Computed values

When rhombohedral ordered CdIn0.5Al1.5O4 (space group R-3m, No. 166) is calculated with GGA-PBEsol, the hole effective mass (harmonic mean over directions) is 1.753 m₀, the shear modulus (VRH average) is 66.33 GPa, the aggregate Young's modulus Y (VRH) is 175.8 GPa, the elastic stiffness coefficient c11 is 252.9 GPa and the elastic stiffness coefficient c12 is 104.6 GPa.
When trigonal SrSnSeO6 (space group P312, No. 149) is calculated with vdW-DF2, the hole effective mass (harmonic mean over directions) is 4.425 m₀, the shear modulus (VRH average) is 43.72 GPa, the aggregate Young's modulus Y (VRH) is 112.4 GPa, the elastic stiffness coefficient c11 is 193.7 GPa and the elastic stiffness coefficient c12 is 88.80 GPa.
We ran PBEsol+D3(BJ) on Li4Mg3ZnAs4 (space group P-43m) and found that its hole effective mass (harmonic mean over directions) is 0.228 m₀.
We ran LDA on monoclinic KLiCdS2 (space group P2/c, No. 13) and found that its hole effective mass (harmonic mean over directions) is 0.695 m₀.